crystal, symmetry, functional, D_calc [g/cm3], energy above the convex hull of competing phases [meV/atom], E_coh [eV per atom], observed
InVO4-V, -, r2SCAN+rVV10, 5.85, 29, 5.45, InVO4 (phase not stated): density 4.61 g/cm³ (crystalline phase)
Sr4Sn2MoO10, P21/c, r²SCAN, 6.00, 28, 5.39, -